Compound; Symmetry; System; Functional; Result
Ta₂NbN₃; Imm2; under biaxial strain of +2.4% in the (001) plane; DFT-PBEsol; cell volume per atom 11.6 Å3/atom
Si2GeSn; P3m1; -2.25% uniaxial strain along [1-100]; DFT-PBE; density of states within about 0.2 eV of the Fermi energy 0.124 states/eV per atom